Formula	Symmetry	Method	Fröhlich coupling constant α_h	Fröhlich α for electrons
corundum-type In₂O₃	No. 167	r2SCAN	4.1	0.87
monoclinic Cu₂SiS₃	-	r2SCAN	0.44	0.22
Cu2CdSiTeS3	Cm	r2SCAN	0.81	0.37
chalcopyrite ZnSiP₂	-	r2SCAN	0.17	0.17
CuAu-ordered Ga2SbAs	P-4m2	r2SCAN	0.071	0.026
monoclinic Cu₂SiSe₃	No. 9	r2SCAN	0.24	0.11
orthorhombic ZnMoTeO₆	No. 18	r2SCAN	5.5	3.3
Al2CO	R-3m	r2SCAN	1.7	0.81